[MACE-MPA-0 (machine-learned potential)] InAlP2 (P3m1, #156): second-order elastic constant C44 = 30.89 GPa, Poisson's ratio (Voigt–Reuss–Hill average) = 0.304, calculated Vickers hardness (empirical relation) = 5.330 GPa, longitudinal sound speed in the polycrystalline material = 5.915 km/s, transverse sound velocity v_t of the polycrystalline aggregate = 3.137 km/s, Debye temperature Θ_D from the average sound velocity = 364.0 K
[DFT (PBE)] NiSi2 (Fm-3m): second-order elastic constant C44 = 69.62 GPa
[PET-OMat-S (machine-learned potential)] AuCdSn2 (P-3m1, #164): second-order elastic constant C44 = 7.31 GPa, Poisson's ratio (Voigt–Reuss–Hill average) = 0.383, longitudinal sound speed in the polycrystalline material = 2.534 km/s, transverse sound velocity v_t of the polycrystalline aggregate = 1.103 km/s, Debye temperature Θ_D from the average sound velocity = 124.2 K
[AM05] rock-salt TiN (Fm-3m, #225): second-order elastic constant C44 = 167.7 GPa, Poisson's ratio (Voigt–Reuss–Hill average) = 0.231, longitudinal sound speed in the polycrystalline material = 10.15 km/s, transverse sound velocity v_t of the polycrystalline aggregate = 6.001 km/s, Debye temperature Θ_D from the average sound velocity = 940.9 K; vs experiment: C44 163 GPa (cubic), Poisson's ratio 0.19 (cubic), longitudinal speed of sound 9.4 km/s (Brillouin scattering), transverse speed of sound 5.72 km/s (Brillouin scattering), Debye temperature 636 K (B1, calorimetric, computed per mole of metal atoms, not per mole of all atoms, low-temperature specific heat)
[DFT (PBEsol)] L12 NbCo3 (Pm-3m), at 7.5 GPa: second-order elastic constant C44 = 201.4 GPa, Poisson's ratio (Voigt–Reuss–Hill average) = 0.271, longitudinal sound speed in the polycrystalline material = 7.181 km/s, transverse sound velocity v_t of the polycrystalline aggregate = 4.025 km/s, Debye temperature Θ_D from the average sound velocity = 596.3 K
[GFN1-xTB (tight binding)] In3P2As (P3m1): second-order elastic constant C44 = 17.84 GPa, Poisson's ratio (Voigt–Reuss–Hill average) = 0.350, calculated Vickers hardness (empirical relation) = 3.145 GPa, longitudinal sound speed in the polycrystalline material = 4.276 km/s, transverse sound velocity v_t of the polycrystalline aggregate = 2.056 km/s, Debye temperature Θ_D from the average sound velocity = 229.3 K
[MACE-MPA-0 (machine-learned potential)] Mg2CdZn3O6 (P3m1, #156): second-order elastic constant C44 = 56.10 GPa
[PET-OMat-S (machine-learned potential)] Co5Ni2SiGe3 (P-6m2): second-order elastic constant C44 = 54.44 GPa, Poisson's ratio (Voigt–Reuss–Hill average) = 0.348, longitudinal sound speed in the polycrystalline material = 5.477 km/s, transverse sound velocity v_t of the polycrystalline aggregate = 2.646 km/s, Debye temperature Θ_D from the average sound velocity = 386.1 K